Simulation summary

Task: estimate the BEEF-vdW result for Ni2Se3S (space group Cm) (remark: doubtful: it includes the strain energy of another functional's geometry).
Answer: energy per atom referenced to the C2/m-ordered phase with 42% unlike pairs -0.969 meV/atom